First-principles data

With a mean-field microkinetic model on RPBE//rev-vdW-DF2 (worse than guessing on published processes), we obtain for Mo deposition on an Mo(110) substrate by thermal ALD with sequential exposures to MoCl4 and then CH3CH(CH3)OH (doses: 10 Pa for 2 s then 100 Pa for 10 s, with 5 s purges) (remark: this model missed its lab check; etching; that may be false, as this functional puts deposition too far uphill; etching may be this functional's error) a net Mo growth per cycle (400 °C) of -1.9 atoms/nm².